clean (111) surface of copper, 3-hexyne adsorbed, supercell area of 0.88 nm²
functional: r2SCAN+rVV10
nearest-neighbor distance from the molecule's C to surface Cu: 2.06 Å
maximum C-C bond elongation in the molecule upon adsorption: 14 %
net Bader charge on the adsorbed molecule: -0.64 e